triclinic Zr3Ti3Mo4Te3Se7S10 (001) (space group P1) was studied in r2SCAN+rVV10, where its specific surface energy equals 0.1 J/m^2.